Computed values

Compound & Space group & Method & Remark & Mixing enthalpy with respect to C2/m KNaLi$_2$Be$_4$P$_4$ and C2/m KNaLi$_2$Be$_4$Sb$_4$ [meV atom⁻¹] \\
\hline
KNaLi$_2$Be$_4$Sb$_2$P$_2$ & Cm & PBEsol & doubtful: the cell and its end members may not have kept one structure & 25.95 \\